Computed values

[r2SCAN+rVV10] H-saturated Si(100)-2×1 (two H per dimer, one on each Si), band of the C-H stretch of CH bonded to two C and Ru (5 modes per cell) at the reacting site after the step Si-H* + RuCp2 → Si-Ru(C5H5)* + CpH, 1.2 nm² per periodic cell (remark: the product may have lower forms): harmonic freq. (intensity-weighted avg.) = 3226 cm^-1, Morse-estimated fundamental ν01 = 3100 cm^-1, harmonic freq. (deuterated, H → D) = 2392 cm^-1
[HSE06 at r2SCAN's lattice] α-quartz O₂Si (P3₂21), complex formed by N on the O site and a Na interstitial, charge +1, C1 symmetry, local vibrational mode: the 2nd highest of 2, an asymmetric Si-N-Si stretch, in a phonon gap (remark: its lab check passed, but had no case like this): harmonic wavenumber ν̃ = 1007 cm^-1